Va<sub>N</sub>-Ge<sub>Si</sub> in beta-Si<sub>3</sub>N<sub>4</sub> (P6<sub>3</sub>/m) (3-coordinate N site, mean N–Si bond length 1.73 Å, spin-only moments 0 μB (charge +3) and 1 μB (charge +2)) was studied in r2SCAN (remark: one charge is never the lowest (negative U); one charge would lose its carrier to a band; such values missed their lab check), where its relaxation energy (charge +2, from the geometry of charge +3) equals 2.25 eV. Within r2SCAN, a Va<sub>Si</sub> center in zincblende SiGe (ordered-alloy cell, N↑ − N↓ equivalent to 3 μB with defect charge -1 and 2 μB with defect charge -2) (remark: the spin is unsure; such values missed their lab check) is found to have a relaxation energy (charge -1, from the geometry of charge -2) of 0.13 eV, a Huang Rhys factor (charge -1, from the geometry of charge -2) of 10, an effective phonon energy (charge -1, along the -1/-2 configuration coordinate) of 13 meV, a relaxation energy (charge -2, from the geometry of charge -1) of 0.09 eV, a Huang Rhys factor (charge -2, from the geometry of charge -1) of 7.7 and an effective phonon energy (charge -2, along the -1/-2 configuration coordinate) of 11 meV. Within DD-r2SCAN, a Cr<sub>Ga</sub> center in InGaZnO<sub>4</sub> (P2/m) (cation-ordered structure, total magnetic moment 2 μB for q = +1 and 3 μB for q = 0) (remark: such values missed their lab check) is found to have a relaxation energy (charge +1, from the geometry of charge 0) of 1.39 eV, a Huang Rhys factor (charge +1, from the geometry of charge 0) of 36, an effective phonon energy (charge +1, along the +1/0 configuration coordinate) of 35 meV, a relaxation energy (charge 0, from the geometry of charge +1) of 1.48 eV, a Huang Rhys factor (charge 0, from the geometry of charge +1) of 41 and an effective phonon energy (charge 0, along the +1/0 configuration coordinate) of 33 meV. A Tc<sub>i</sub> center in diamond cubic Si (spin magnetic moments of 1 and 2 μB in charge states 0 and -1, respectively) was studied in DD-r2SCAN (remark: such values missed their lab check), where its relaxation energy (charge 0, from the geometry of charge -1) equals 0.02 eV, its Huang Rhys factor (charge 0, from the geometry of charge -1) equals 0.59, its effective phonon energy (charge 0, along the 0/-1 configuration coordinate) equals 29 meV, its relaxation energy (charge -1, from the geometry of charge 0) equals 0.02 eV, its Huang Rhys factor (charge -1, from the geometry of charge 0) equals 0.58 and its effective phonon energy (charge -1, along the 0/-1 configuration coordinate) equals 29 meV. Within DD-r2SCAN, N<sub>i</sub>-H<sub>i</sub> in monoclinic HfO<sub>2</sub> (M<sub>tot</sub> = 1 μ_B at q = -1, M<sub>tot</sub> = 0 μ_B at q = -2, metastable state at q = -2) (remark: one charge is never the lowest (negative U); the same atoms are lower as another defect; such values missed their lab check) is found to have a relaxation energy (charge -1, from the geometry of charge -2) of 1.62 eV, a Huang Rhys factor (charge -1, from the geometry of charge -2) of 49, an effective phonon energy (charge -1, along the -1/-2 configuration coordinate) of 29 meV, a relaxation energy (charge -2, from the geometry of charge -1) of 1.77 eV, a Huang Rhys factor (charge -2, from the geometry of charge -1) of 56 and an effective phonon energy (charge -2, along the -1/-2 configuration coordinate) of 29 meV. A Mo<sub>Si</sub> center in 4H-SiC (P6<sub>3</sub>mc) (at a cubic (k) Si lattice site, total spin moment 1 μB in the +1 charge state and 2 μB in the 0 charge state) was studied in HSE06 (remark: such values missed their lab check), where its relaxation energy (charge +1, from the geometry of charge 0) equals 0.34 eV, its Huang Rhys factor (charge +1, from the geometry of charge 0) equals 4.1, its effective phonon energy (charge +1, along the +1/0 configuration coordinate) equals 73 meV, its relaxation energy (charge 0, from the geometry of charge +1) equals 0.33 eV, its Huang Rhys factor (charge 0, from the geometry of charge +1) equals 4.1 and its effective phonon energy (charge 0, along the +1/0 configuration coordinate) equals 72 meV. Within r2SCAN, interstitial Ni in wurtzite GaN (P63mc) (net spin 2 μB at charge +2 and 1 μB at charge +1) (remark: such values missed their lab check) is found to have a relaxation energy (charge +2, from the geometry of charge +1) of 1.01 eV and a relaxation energy (charge +1, from the geometry of charge +2) of 0.92 eV. Interstitial Si in α-quartz SiO2 (P3221) (net spin 0 μB at charge +2 and 1 μB at charge +1, in a metastable form at charge +2) was studied in HSE06 (remark: such values missed their lab check), where its relaxation energy (charge +2, from the geometry of charge +1) equals 2.39 eV and its relaxation energy (charge +1, from the geometry of charge +2) equals 2.49 eV. Within HISS, a Ru<sub>Ga</sub> center in zincblende GaAs (spin magnetic moments of 1 and 2 μB in charge states 0 and -1, respectively) (remark: the spin is unsure; such values missed their lab check) is found to have a relaxation energy (charge 0, from the geometry of charge -1) of 0.20 eV, a Huang Rhys factor (charge 0, from the geometry of charge -1) of 13, an effective phonon energy (charge 0, along the 0/-1 configuration coordinate) of 14 meV, a relaxation energy (charge -1, from the geometry of charge 0) of 0.19 eV, a Huang Rhys factor (charge -1, from the geometry of charge 0) of 13 and an effective phonon energy (charge -1, along the 0/-1 configuration coordinate) of 14 meV. Within HSE06, a Ni<sub>C</sub> center in diamond (C) (spin magnetic moments of 0 and 1 μB in charge states +2 and +1, respectively) (remark: such values missed their lab check) is found to have a relaxation energy (charge +2, from the geometry of charge +1) of 0.25 eV, a Huang Rhys factor (charge +2, from the geometry of charge +1) of 5.6, an effective phonon energy (charge +2, along the +2/+1 configuration coordinate) of 44 meV, a relaxation energy (charge +1, from the geometry of charge +2) of 0.24 eV, a Huang Rhys factor (charge +1, from the geometry of charge +2) of 5.4 and an effective phonon energy (charge +1, along the +2/+1 configuration coordinate) of 44 meV. An Au<sub>i</sub> center in alpha-Al<sub>2</sub>O<sub>3</sub> (R-3c) (spin magnetic moments of 1 and 0 μB in charge states 0 and -1, respectively) was studied in HSE06 (remark: one charge is never the lowest (negative U); such values missed their lab check), where its relaxation energy (charge 0, from the geometry of charge -1) equals 1.70 eV and its relaxation energy (charge -1, from the geometry of charge 0) equals 1.46 eV. Within HISS, a Si<sub>Zr</sub> center in monoclinic ZrO<sub>2</sub> (P2<sub>1</sub>/c) (M<sub>tot</sub> = 1 μ_B at q = +1, M<sub>tot</sub> = 0 μ_B at q = 0, metastable state at q = 0) (remark: it has rearranged away from the named sites; such values missed their lab check) is found to have a relaxation energy (charge +1, from the geometry of charge 0) of 1.57 eV, a Huang Rhys factor (charge +1, from the geometry of charge 0) of 39, an effective phonon energy (charge +1, along the +1/0 configuration coordinate) of 36 meV, a relaxation energy (charge 0, from the geometry of charge +1) of 1.64 eV, a Huang Rhys factor (charge 0, from the geometry of charge +1) of 38 and an effective phonon energy (charge 0, along the +1/0 configuration coordinate) of 40 meV.